DFT results

1. tetragonal Gd$_{3}$HfO (space group P$\bar{4}$m2): GGA-PBEsol bulk modulus B$_{0}$ 82 GPa